AlIn2N3 (P-3m1), on the lattice of AlSc2N3 | hybrid DFT (HSE06) | calculated band gap Eg: 2.84 eV
CrSe2 (P63/mmc), -1% biaxial strain in the (0001) plane | r2SCAN+rVV10 | V/N: 18.7 A^3/atom
PtAu2CoSi4 (No. 6), cell parameters taken from PtPd2CoSi4 | DFT (LDA) | N(E) within ~0.2 eV of EF: 0.353 states/eV per atom
BaPbSn2O6 (No. 121), -1.5% biaxial strain parallel to (001) | DFT-PBE | V/N: 14.1 A^3/atom
YSc4GaN6 (No. 99), +1% axial strain in the [001] direction | DFT-PBEsol | V/N: 11.7 A^3/atom
NiClI (R3m), at 4 GPa | PBE+D3(BJ) | net magnetization: 0.62 μB per atom
LaLuSc2O6 (P-3m1), +1% biaxial strain in the (0001) plane | DFT (r2SCAN) | strain along the (0001) plane normal: -1.037 %
Ga4PN3 (No. 215), -1% biaxial strain parallel to (111) | DFT-PBEsol | strain-induced change in total energy: 2.808 meV/atom | avg. in-plane stress (+ = tension): -3.370 GPa